DFT results

PBEsol run on PbFCl-type zirconium oxysulfide, -2% uniaxial strain along [110] (remark: without LO-TO splitting) finished: highest phonon wavenumber at q = 0 (without LO–TO splitting) = 599 cm⁻¹
MACE-MPA-0 (machine-learned potential) run on Fe3SSe2 in P63/mmc (remark: doubtful: it relaxed to a cell whose proportions differ from the given one's by over 8%; without LO-TO splitting) finished: highest phonon wavenumber at q = 0 (without LO–TO splitting) = 381 cm⁻¹